DFT results

Q: What does GGA-PBE give for a two-dimensional (2D) nanosheet of BiSbSe<sub>2</sub>Te?
A: The average nearest-neighbor distance is 2.901 Å, the thickness d from the bottommost to the topmost atom is 7.267 Å, the a-axis lattice constant is 4.205 Å, the cell parameter along the b axis is 7.291 Å, the average distance from Bi to its 6 nearest neighbors is 3.067 Å and the average distance from Sb to its 6 nearest neighbors is 3.008 Å.

Q: What does PBE+D3(BJ) give for a two-dimensional (2D) nanosheet of ordered ZrNCl<sub>0.5</sub>Br<sub>0.5</sub> (space group R3m) (number of layers: 1)?
A: The average nearest-neighbor distance is 2.364 Å, the thickness d from the bottommost to the topmost atom is 6.405 Å and the a-axis lattice constant is 3.618 Å.

Q: What does GGA-PBEsol give for the (111) face of face-centered cubic Cd (22.7 Å slab)?
A: The average nearest-neighbor distance is 3.066 Å, the film thickness (nucleus to nucleus) is 20.14 Å and the shortest interatomic distance is 3.054 Å.

Task: estimate the PBE+D3(BJ) result for a sheet of As2Se3 (space group C2/m) (2 layers).
Answer: average nearest-neighbor distance 2.527 Å, thickness d from the bottommost to the topmost atom 12.42 Å and mean layer spacing 6.617 Å

Task: estimate the GGA-PBE result for the (11-20) face of SrPtAs (space group P6<sub>3</sub>/mmc) (6.5 Å slab).
Answer: average nearest-neighbor distance 2.693 Å, film thickness (nucleus to nucleus) 4.472 Å and shortest interatomic distance 2.405 Å

Q: What does GGA-PBEsol give for the (001) face of ordered Zr<sub>0.5</sub>Ti<sub>0.5</sub>O<sub>2</sub> (space group P2/c) (5.1 Å slab)?
A: The average nearest-neighbor distance is 1.939 Å, the film thickness (nucleus to nucleus) is 3.509 Å and the shortest interatomic distance is 1.901 Å.

Task: estimate the GGA-PBE result for the (010) face of NaY<sub>2</sub>ScS<sub>4</sub> (space group C2/m) (3.9 Å slab).
Answer: average nearest-neighbor distance 2.593 Å, film thickness (nucleus to nucleus) 3.397 Å and shortest interatomic distance 2.503 Å

Task: estimate the GGA-PBE result for the (100) surface of WP2 (space group C2/m) (3.7 Å film).
Answer: average nearest-neighbor distance 2.440 Å, film thickness (nucleus to nucleus) 1.935 Å and shortest interatomic distance 2.434 Å

Task: estimate the r²SCAN result for the (110) face of CaC<sub>2</sub>-I (16.2 Å slab).
Answer: average nearest-neighbor distance 1.695 Å, film thickness (nucleus to nucleus) 13.76 Å and shortest interatomic distance 1.254 Å

Task: estimate the r²SCAN result for the (100) surface of BaCdPF (space group P4/nmm) (10.9 Å film).
Answer: average nearest-neighbor distance 2.590 Å, film thickness (nucleus to nucleus) 8.814 Å and shortest interatomic distance 2.489 Å

Q: What does GGA-PBE give for a two-dimensional (2D) nanosheet of ordered CoI<sub>1.5</sub>Cl<sub>0.5</sub>?
A: The average nearest-neighbor distance is 2.633 Å, the thickness d from the bottommost to the topmost atom is 3.208 Å, the a-axis lattice constant is 3.921 Å, the cell parameter along the b axis is 6.779 Å, the average distance from Cl to its 3 nearest neighbors is 2.510 Å and the average distance from I to its 3 nearest neighbors is 2.776 Å.

Task: estimate the GGA-PBE result for the (010) face of IrMoO<sub>5</sub> (space group Amm2) (5.9 Å slab).
Answer: average nearest-neighbor distance 1.890 Å, film thickness (nucleus to nucleus) 4.875 Å and shortest interatomic distance 1.827 Å

Q: What does GGA-PBEsol give for the (100) face of Zr<sub>3</sub>Ga<sub>2</sub> (space group P4/mbm) (7.3 Å slab)?
A: The average nearest-neighbor distance is 2.704 Å, the film thickness (nucleus to nucleus) is 5.765 Å and the shortest interatomic distance is 2.590 Å.

Q: What does GGA-PBE give for the (010) face of orthorhombic MgSiN<sub>2</sub> (space group Pna2<sub>1</sub>) (16.2 Å slab)?
A: The average nearest-neighbor distance is 1.814 Å, the film thickness (nucleus to nucleus) is 15.00 Å and the shortest interatomic distance is 1.647 Å.

Q: What does r²SCAN give for the (010) face of SrSnS<sub>2</sub> (space group P2<sub>1</sub>/c) (5.8 Å slab)?
A: The average nearest-neighbor distance is 2.662 Å, the film thickness (nucleus to nucleus) is 2.938 Å and the shortest interatomic distance is 2.568 Å.

Task: estimate the PBE+D3(BJ) result for a two-dimensional (2D) nanosheet of MgP<sub>2</sub>TiS<sub>6</sub> (space group C2) (number of layers: 1) (remark: not the ground state).
Answer: average nearest-neighbor distance 2.160 Å, thickness d from the bottommost to the topmost atom 3.186 Å and a-axis lattice constant 6.013 Å

Task: estimate the GGA-PBEsol result for the (110) surface of Mn2IrGe (space group F-43m) (4.1 Å film).
Answer: average nearest-neighbor distance 2.541 Å, film thickness (nucleus to nucleus) 2.852 Å and shortest interatomic distance 2.522 Å

Task: estimate the GGA-PBE result for the (110) face of thortveitite-type In<sub>2</sub>Ge<sub>2</sub>O<sub>7</sub> (space group C2/m) (15.9 Å slab).
Answer: average nearest-neighbor distance 1.852 Å, film thickness (nucleus to nucleus) 15.27 Å and shortest interatomic distance 1.752 Å

Q: What does GGA-PBEsol give for the (010) surface of HfTa2Nb2C5 (space group Imm2) (9.0 Å film)?
A: The average nearest-neighbor distance is 2.146 Å, the film thickness (nucleus to nucleus) is 6.808 Å and the shortest interatomic distance is 2.039 Å.

Task: estimate the r2SCAN+D3(BJ) result for a two-dimensional (2D) nanosheet of ordered Hf<sub>0.8</sub>Ti<sub>0.2</sub>Se<sub>2</sub> (space group C2/m) (2-layer slab).
Answer: average nearest-neighbor distance 2.628 Å, thickness d from the bottommost to the topmost atom 9.349 Å and mean layer spacing 6.191 Å

Q: What does PBE+D3(BJ) give for a two-dimensional (2D) nanosheet of gamma-In<sub>2</sub>S<sub>3</sub> (3-layer slab)?
A: The average nearest-neighbor distance is 2.581 Å, the thickness d from the bottommost to the topmost atom is 23.94 Å and the mean layer spacing is 8.951 Å.

Q: What does GGA-PBE give for the (100) face of LaCu<sub>2</sub>Sn<sub>2</sub> (space group P4/nmm) (6.8 Å slab)?
A: The average nearest-neighbor distance is 2.762 Å, the film thickness (nucleus to nucleus) is 5.071 Å and the shortest interatomic distance is 2.565 Å.

Task: estimate the GGA-PBEsol result for the (10-10) surface of PdTe2 (space group P-3m1) (10.5 Å film).
Answer: average nearest-neighbor distance 2.638 Å, film thickness (nucleus to nucleus) 9.074 Å and shortest interatomic distance 2.633 Å

Task: estimate the GGA-PBE result for a (111) surface slab of Ir<sub>2</sub>P (thickness ≈ 10 Å, Ru substituted for the outermost Ir).
Answer: average nearest-neighbor distance 2.400 Å, thickness d from the bottommost to the topmost atom 7.902 Å and shortest interatomic distance between a substituted site and the remainder of the film 2.396 Å

Task: estimate the GGA-PBE result for the (010) face of orthorhombic LaTaO<sub>4</sub> (7.5 Å slab).
Answer: average nearest-neighbor distance 2.031 Å, film thickness (nucleus to nucleus) 5.704 Å and shortest interatomic distance 1.879 Å

Q: What does PBE+D3(BJ) give for a two-dimensional (2D) nanosheet of ordered Hf<sub>0.5</sub>Zr<sub>0.5</sub>S<sub>2</sub> (space group C2/m) (number of layers: 1)?
A: The average nearest-neighbor distance is 2.544 Å, the thickness d from the bottommost to the topmost atom is 2.919 Å, the a-axis lattice constant is 3.629 Å and the cell parameter along the b axis is 6.283 Å.

Q: What does GGA-PBE give for the (11-20) surface of In3Ga2PAs4 (space group R3m) (6.3 Å film)?
A: The average nearest-neighbor distance is 2.525 Å, the film thickness (nucleus to nucleus) is 4.889 Å and the shortest interatomic distance is 2.458 Å.

Q: What does r²SCAN give for the (11-20) face of YAlO<sub>3</sub> (space group R-3c) (8.0 Å slab)?
A: The average nearest-neighbor distance is 1.927 Å, the film thickness (nucleus to nucleus) is 7.146 Å and the shortest interatomic distance is 1.815 Å.

Task: estimate the PBE+D3(BJ) result for a sheet of TaWMoS6 (space group Cm) (1 layer).
Answer: average nearest-neighbor distance 2.417 Å, thickness d from the bottommost to the topmost atom 3.149 Å, a-axis lattice constant 3.222 Å and cell parameter along the b axis 16.75 Å

Task: estimate the r²SCAN result for the (110) face of cubic AlSb (13.2 Å slab).
Answer: average nearest-neighbor distance 2.663 Å, film thickness (nucleus to nucleus) 11.46 Å and shortest interatomic distance 2.644 Å

Q: What does GGA-PBEsol give for the (110) face of halite (NaCl) (4.0 Å slab)?
A: The average nearest-neighbor distance is 2.635 Å, the film thickness (nucleus to nucleus) is 2.070 Å and the shortest interatomic distance is 2.635 Å.

Q: What does GGA-PBE give for a (110) surface slab of TiAl (film thickness ~8 Å, {100}-oriented with respect to the parent cubic axes, Pt in place of the outermost Al)?
A: The average nearest-neighbor distance is 2.687 Å, the thickness d from the bottommost to the topmost atom is 6.056 Å and the shortest interatomic distance between a substituted site and the remainder of the film is 2.617 Å.